{"compound": "L10 ZnPt", "method": "r²SCAN + Boltzmann transport", "remark": "this method missed its lab check", "a-axis phonon-limited resistivity at 673 K [μΩ cm]": 8.42, "phonon-limited electrical resistivity along c at 673 K [μΩ cm]": 5.65, "direction-averaged phonon-limited resistivity at 673 K [μΩ cm]": 7.24}
{"compound": "(110) Ta surface", "space_group": "Im-3m", "system": "unreconstructed", "method": "LDA on rescaled PBEsol geometries", "remark": "not checked against measurements", "surface energy per unit area [J m⁻²]": 2.65, "lab value": "Ta (bcc, Im-3m): mean surface energy 2.9 J/m² (best value, extrapolated to 0 K)"}
{"compound": "Ge (Fd-3m) doped with 0.781 at.% substitutional As (3.4×10²⁰ cm⁻³)", "system": "periodic array of neutral dopants, at the undoped r2SCAN lattice, no spin-orbit coupling, conduction band edge taken at L", "method": "DFT (r2SCAN)", "remark": "not checked against measurements; the Fermi level is uncertain; the sampled k-points may miss some valleys", "Fermi level relative to the conduction band minimum [eV]": 0.294}
{"compound": "SiCl2/TiN(100) adsorption system with a bare substrate", "system": "coverage 0.86 per nm², intact", "method": "r²SCAN+rVV10", "adsorbate net charge from Bader analysis [e]": 0.07, "ΔΦ_ads [eV]": 0.69}